Crystal  System  Method  Remark  Result
Si(001)-(2×1):H  reaction SiHCl3(g) + H* → SiHCl2* + HCl(g) (exchange with a surface group; the two bonds swap partners) at a surface Si atom, surface supercell of 2.36 nm²  transition-state theory on ωB97M-V//r²SCAN+rVV10  not checked against measurements  decadic logarithm of the rate per available site in 1/s, from the gas phase over the barrier, at 1 Torr and 400 °C -11.4; decadic logarithm of the rate per available site in 1/s, from the gas phase over the barrier, at 1 Torr and 600 °C -8.2; decadic logarithm of the rate per available site in 1/s, from the gas phase over the barrier, at 1 Torr and 800 °C -6.2; decadic logarithm of the rate per available site in 1/s, from the gas phase over the barrier, at 1 Torr and 1000 °C -4.8; common logarithm of the rate constant in s⁻¹ for the adsorbed reactant to cross the barrier at 400 °C -2.9; common logarithm of the rate constant in s⁻¹ for the adsorbed reactant to cross the barrier at 600 °C 0.7
amorphous SiO2 with a surface OH density of 4.1 nm⁻²  etch step (*O)3SiF + SF4(g) → (*O)2SiF2 + *OSF3 (SF4 breaking the Si-O back bond), reacting Si: initial d(Si-F) = 1.58 Å, d(Si-O) = 1.60, 1.61, 1.63 Å, 1.60 Å bond broken, 1.45 nm² supercell  transition-state theory on HSE06-D3(BJ)//r²SCAN+rVV10 with a ωB97M-V cluster correction  r2SCAN+rVV10 missed its lab check on barriers; one patch of a glass that a learned potential made; one site of one small amorphous model; the reference surface relaxed to a lower form; the surface is metastable, as it has a lower form  log base 10 of the number of barrier crossings per second per open site from the gas at 25 °C and 1 Torr -8.2; log base 10 of the number of barrier crossings per second per open site from the gas at 250 °C and 1 Torr -4.4; log base 10 of the number of barrier crossings per second per open site from the gas at 600 °C and 1 Torr -2.2; log10 of the rate constant in s⁻¹ for passage from the adsorbed state through the TS at 25 °C -4.9; log10 of the rate constant in s⁻¹ for passage from the adsorbed state through the TS at 250 °C 2.1; log10 of the rate constant in s⁻¹ for passage from the adsorbed state through the TS at 600 °C 5.9